2-atom titanium cluster supported on monolayer HfS$_2$ in the 1T phase, not reacted with the substrate / rev-vdW-DF2 (remark: the same calculation in r2SCAN+rVV10 missed its lab check; its magnetic state differs between methods) / energy of the heaped or upright form less the flat-lying form 2.79 eV
TaP (I4$_1$md), substrate-free layer, 1.09 nm thick, parallel to the (112) plane, thickness: 10 atomic layers, surfaces: nonequivalent, top termination: Ta / PBEsol on rescaled r²SCAN geometries (remark: functionals differ widely on its moments) / Fermi-level DOS per atom 0.507 states/(eV atom)